t-hafnium(IV) oxide by r2SCAN+rVV10 → computed widest gap in the density of states around EF 5.216 eV, computed HOMO-LUMO gap 5.216 eV [lab value: HfO2 (monoclinic, P21/c): band gap 6.0 eV (approximate)]
wolframite-type indium orthovanadate in P2/c, Mn_In center, 1 in every 4 substituted by HSE06 hybrid DFT → computed widest gap in the density of states around EF 1.978 eV, computed HOMO-LUMO gap 1.978 eV, total spin moment ms of the cell 4 μ_B, highest spin moment of any atom 3.523 μ_B